Simulation summary

| Compound | Space group | Case | Theory | Result |
|---|---|---|---|---|
| RbKFe2S4 | C2 | - | r2SCAN+rVV10 | E_hull 3 meV per atom; crystal binding energy relative to isolated atoms 4.03 eV/atom; mass per unit volume 3.01 g cm⁻³ |
| Ni2Sb2Sr | I4/mmm | - | DFT (r2SCAN) | theoretical band gap 0.0 eV |
| IrPdSn4 | P4/mmm | 193Ir Mössbauer spectrum | DFT (r2SCAN) | δ(Ir) relative to metallic Ir -0.33 mm/s |
| CdLiTe2Tl | C2/m | - | r2SCAN+rVV10 | nearest-neighbour Li–Te distance 2.75 Å; nearest-neighbour Cd–Te distance 2.83 Å; nearest-neighbour Tl–Te distance 3.46 Å |